Simulation summary

We ran r2SCAN meta-GGA on Si₅Sr₃ (Cmcm) and found that its 400–700 nm absorption cross section per volume of a sphere in water in the small-particle limit is 13 μm²/μm³ and its 700–1350 nm absorption cross section per volume of a sphere in water in the small-particle limit is 7.0 μm²/μm³.
When L10 CuAu (P4/mmm) is calculated with r2SCAN meta-GGA, the 400–700 nm absorption cross section per volume of a sphere in water in the small-particle limit is 30 μm²/μm³ and the 700–1350 nm absorption cross section per volume of a sphere in water in the small-particle limit is 1.5 μm²/μm³.
When CaIrGe3 (I4mm) is calculated with r2SCAN meta-GGA, the 400–700 nm absorption cross section per volume of a sphere in water in the small-particle limit is 16 μm²/μm³ and the 700–1350 nm absorption cross section per volume of a sphere in water in the small-particle limit is 4.1 μm²/μm³.
When As₃Ba₂PdPt₄ (P4̄m2) is calculated with r2SCAN meta-GGA, the 400–700 nm absorption cross section per volume of a sphere in water in the small-particle limit is 19 μm²/μm³ and the 700–1350 nm absorption cross section per volume of a sphere in water in the small-particle limit is 8.2 μm²/μm³.
When Ti3Te4Se2 (P3m1) is calculated with r2SCAN+rVV10, the 400–700 nm absorption cross section per volume of a sphere in water in the small-particle limit is 14 μm²/μm³ and the 700–1350 nm absorption cross section per volume of a sphere in water in the small-particle limit is 6.4 μm²/μm³.
When C₄Er₄Ni₁₃ (Cmmm) is calculated with r2SCAN meta-GGA, the 400–700 nm absorption cross section per volume of a sphere in water in the small-particle limit is 18 μm²/μm³ and the 700–1350 nm absorption cross section per volume of a sphere in water in the small-particle limit is 5.7 μm²/μm³.
We ran r2SCAN+rVV10 on Ag₂BaCl₆ (Immm) and found that its 400–700 nm absorption cross section per volume of a sphere in water in the small-particle limit is 18 μm²/μm³ and its 700–1350 nm absorption cross section per volume of a sphere in water in the small-particle limit is 22 μm²/μm³.
We ran r2SCAN meta-GGA on Au₄CuIn₂Sr (R3̄m) and found that its 400–700 nm absorption cross section per volume of a sphere in water in the small-particle limit is 19 μm²/μm³ and its 700–1350 nm absorption cross section per volume of a sphere in water in the small-particle limit is 2.9 μm²/μm³.
We ran r2SCAN meta-GGA on CrVZn₄ (F4̄3m) and found that its 400–700 nm absorption cross section per volume of a sphere in water in the small-particle limit is 7.7 μm²/μm³ and its 700–1350 nm absorption cross section per volume of a sphere in water in the small-particle limit is 2.3 μm²/μm³.
We ran r2SCAN meta-GGA on PdRh₃ (P4/mmm) and found that its 400–700 nm absorption cross section per volume of a sphere in water in the small-particle limit is 7.0 μm²/μm³ and its 700–1350 nm absorption cross section per volume of a sphere in water in the small-particle limit is 1.4 μm²/μm³.
When Ni₂Rh₇Y₃ (R3̄m) is calculated with r2SCAN meta-GGA, the 400–700 nm absorption cross section per volume of a sphere in water in the small-particle limit is 13 μm²/μm³ and the 700–1350 nm absorption cross section per volume of a sphere in water in the small-particle limit is 3.1 μm²/μm³.
When ScZr2Rh3 (P4/mmm) is calculated with r2SCAN meta-GGA, the 400–700 nm absorption cross section per volume of a sphere in water in the small-particle limit is 18 μm²/μm³ and the 700–1350 nm absorption cross section per volume of a sphere in water in the small-particle limit is 6.8 μm²/μm³.
When Al₇Au₃Pr (R3̄c) is calculated with r2SCAN meta-GGA, the 400–700 nm absorption cross section per volume of a sphere in water in the small-particle limit is 10 μm²/μm³ and the 700–1350 nm absorption cross section per volume of a sphere in water in the small-particle limit is 3.3 μm²/μm³.
We ran r2SCAN meta-GGA on CrW₈ (I4/mmm) and found that its 400–700 nm absorption cross section per volume of a sphere in water in the small-particle limit is 10 μm²/μm³ and its 700–1350 nm absorption cross section per volume of a sphere in water in the small-particle limit is 5.0 μm²/μm³.
When SrCoSi2 (Cmcm) is calculated with r2SCAN meta-GGA, the 400–700 nm absorption cross section per volume of a sphere in water in the small-particle limit is 19 μm²/μm³ and the 700–1350 nm absorption cross section per volume of a sphere in water in the small-particle limit is 8.1 μm²/μm³.
We ran r2SCAN+rVV10 on Pu₃Sb (Pm3̄m) and found that its 400–700 nm absorption cross section per volume of a sphere in water in the small-particle limit is 15 μm²/μm³ and its 700–1350 nm absorption cross section per volume of a sphere in water in the small-particle limit is 4.4 μm²/μm³.
When AlGa₄ (P4/mmm) is calculated with r2SCAN meta-GGA, the 400–700 nm absorption cross section per volume of a sphere in water in the small-particle limit is 7.2 μm²/μm³ and the 700–1350 nm absorption cross section per volume of a sphere in water in the small-particle limit is 1.4 μm²/μm³.
We ran r2SCAN meta-GGA on OsSc₂Tl (P4/mmm) and found that its 400–700 nm absorption cross section per volume of a sphere in water in the small-particle limit is 13 μm²/μm³ and its 700–1350 nm absorption cross section per volume of a sphere in water in the small-particle limit is 4.0 μm²/μm³.
We ran r2SCAN meta-GGA on AlGa₅Sn (P4/mmm) and found that its 400–700 nm absorption cross section per volume of a sphere in water in the small-particle limit is 3.5 μm²/μm³ and its 700–1350 nm absorption cross section per volume of a sphere in water in the small-particle limit is 0.93 μm²/μm³.
We ran r2SCAN meta-GGA on K4IrH6 (Im-3m) and found that its 400–700 nm absorption cross section per volume of a sphere in water in the small-particle limit is 4.4 μm²/μm³ and its 700–1350 nm absorption cross section per volume of a sphere in water in the small-particle limit is 20 μm²/μm³.
We ran r2SCAN meta-GGA on Ba2CaPdO6 (Fm-3m) and found that its 400–700 nm absorption cross section per volume of a sphere in water in the small-particle limit is 2.2 μm²/μm³ and its 700–1350 nm absorption cross section per volume of a sphere in water in the small-particle limit is 18 μm²/μm³.
When Ga₁₆Ru₇Sc₆ (Fm3̄m) is calculated with r2SCAN meta-GGA, the 400–700 nm absorption cross section per volume of a sphere in water in the small-particle limit is 20 μm²/μm³ and the 700–1350 nm absorption cross section per volume of a sphere in water in the small-particle limit is 5.5 μm²/μm³.
We ran r2SCAN meta-GGA on Al₃CuHf₃Ir₂ (P6̄2m) and found that its 400–700 nm absorption cross section per volume of a sphere in water in the small-particle limit is 13 μm²/μm³ and its 700–1350 nm absorption cross section per volume of a sphere in water in the small-particle limit is 3.6 μm²/μm³.
We ran r2SCAN meta-GGA on AlGe₃La₂Pd₄ (P4̄m2) and found that its 400–700 nm absorption cross section per volume of a sphere in water in the small-particle limit is 25 μm²/μm³ and its 700–1350 nm absorption cross section per volume of a sphere in water in the small-particle limit is 7.0 μm²/μm³.
We ran r2SCAN meta-GGA on Hf2TiPd (P4/mmm) and found that its 400–700 nm absorption cross section per volume of a sphere in water in the small-particle limit is 19 μm²/μm³ and its 700–1350 nm absorption cross section per volume of a sphere in water in the small-particle limit is 4.4 μm²/μm³.
We ran r2SCAN+rVV10 on PaSe5 (Cmcm) and found that its 400–700 nm absorption cross section per volume of a sphere in water in the small-particle limit is 11 μm²/μm³ and its 700–1350 nm absorption cross section per volume of a sphere in water in the small-particle limit is 4.3 μm²/μm³.
When PdCu5 (Amm2) is calculated with r2SCAN meta-GGA, the 400–700 nm absorption cross section per volume of a sphere in water in the small-particle limit is 21 μm²/μm³ and the 700–1350 nm absorption cross section per volume of a sphere in water in the small-particle limit is 4.0 μm²/μm³.
We ran r2SCAN meta-GGA on Hf₂ScZr₃ (P6̄2m) and found that its 400–700 nm absorption cross section per volume of a sphere in water in the small-particle limit is 12 μm²/μm³ and its 700–1350 nm absorption cross section per volume of a sphere in water in the small-particle limit is 4.6 μm²/μm³.
We ran r2SCAN meta-GGA on CFe₂MgNi (P4/mmm) and found that its 400–700 nm absorption cross section per volume of a sphere in water in the small-particle limit is 18 μm²/μm³ and its 700–1350 nm absorption cross section per volume of a sphere in water in the small-particle limit is 7.8 μm²/μm³.
We ran r2SCAN meta-GGA on CaGe₂RhY (C2/m) and found that its 400–700 nm absorption cross section per volume of a sphere in water in the small-particle limit is 15 μm²/μm³ and its 700–1350 nm absorption cross section per volume of a sphere in water in the small-particle limit is 5.6 μm²/μm³.
When HfMn₆Ta₅ (Cmmm) is calculated with r2SCAN meta-GGA, the 400–700 nm absorption cross section per volume of a sphere in water in the small-particle limit is 6.8 μm²/μm³ and the 700–1350 nm absorption cross section per volume of a sphere in water in the small-particle limit is 2.6 μm²/μm³.
When Ta₂W₃ (P4/mmm) is calculated with r2SCAN meta-GGA, the 400–700 nm absorption cross section per volume of a sphere in water in the small-particle limit is 13 μm²/μm³ and the 700–1350 nm absorption cross section per volume of a sphere in water in the small-particle limit is 4.6 μm²/μm³.